{"formula": "low-density amorphous InGaZnO₄ (5.53 g/cm³)", "case": "O atom (bonded to 1 Ga and 2 Zn; 3.63 Å from the defect) at an O vacancy (charge +2; the missing O was bonded to 2 Ga and 2 Zn; nearest metals Zn at 2.1 Å, Ga at 2.3 Å, Ga at 2.4 Å, Zn at 2.4 Å and Ga at 2.9 Å)", "xc": "HSE06 on r2SCAN geometries", "remark": "such values missed their lab check; a learned potential made the glass", "quadrupole coupling C_Q of ¹⁷O [MHz]": 5.54}